## ilmenite-type MnNiO3 in R-3, -2.4% biaxial strain in the (11-20) plane, other dimensions held
PBE+U results
largest spin moment on one atom: 2.847 μB
experiment: unstrained MnNiO3 (R-3): ordered moment 2.2 μB (for Mn, neutron diffraction)